With r2SCAN+U, we obtain for Pu7GeBr12 (R-3) a local magnetic moment on Ge of -0.18 Bohr magnetons.

Calculations on CsRb₂CeI₈ (P2/m, monoclinic) with r2SCAN+rVV10 yield a local magnetic moment on Ce of 0.18 Bohr magnetons.

Calculations on LaCeCu₂Ge₂ (P-3m1, trigonal) with r2SCAN yield a local magnetic moment on Ce of 0.97 Bohr magnetons.

Calculations on HfVSn4 (I4/mcm) with r2SCAN yield a local magnetic moment on Hf of -0.24 Bohr magnetons and a local magnetic moment on V of 1.38 Bohr magnetons.